DFT results

When an orthorhombic AlGaSb₂(1 0 0) slab (space group Pmn2₁) (4.3 Å thin film) is calculated with evGW0@r²SCAN, the computed band gap is 2.95 eV.
We ran HSE06 hybrid DFT on the (001) surface of CaPd2Sb (space group Pnma) (9.1 Å film) and found that its computed band gap is 0.00 eV.
When the (001) surface of Ta6W5Al (space group Immm) (13.6 Å film) is calculated with DFT (PBEsol), the computed band gap is 0.00 eV.
We ran GAM on an orthorhombic NiCo₄(0 0 1) slab (space group Immm) (12.2 Å thin film) and found that its computed band gap is 0.00 eV.
We ran r2SCAN meta-GGA on a monoclinic AuK₅Cl₄(1 1 0) slab (space group C2/m) (12.6 Å thin film) and found that its computed band gap is 3.89 eV.
When monoclinic GaAl₂P₃ (space group C2/m) is calculated with HSE03, the computed band gap is 0.00 eV.
When a hexagonal PbFrCO₃F(112̄0) slab (space group P6̄m2) (8.1 Å thin film) is calculated with N12-SX (remark: doubtful: the cells may differ in a second way, such as a distortion that only some of them made, so their differences needn't come from the stated change), the computed band gap is 4.81 eV.
When a trigonal Al₃NiCo₂(112̄0) slab (space group P3m1) (5.4 Å thin film) is calculated with HSE06 hybrid DFT, the computed band gap is 0.00 eV.
When a hexagonal RuMgAs(101̄0) slab (space group P6̄2m) (5.8 Å thin film) is calculated with HSE06 hybrid DFT, the computed band gap is 0.00 eV.
When a film, in (010) orientation, of LaPTe (film thickness ~8 Å, plane indexed on the ordered lattice) is calculated with HSE06 hybrid DFT, the computed band gap is 0.38 eV.
We ran HSE06 hybrid DFT on Sr2NbSbO7 (space group Cm) and found that its computed band gap is 3.88 eV.
We ran HISS on a film, in (100) orientation, of Al₂CaSe₄ (thickness: approx. 7 Å, indexing: ordered cell, substitution: Te for outermost Se) and found that its computed band gap is 3.66 eV.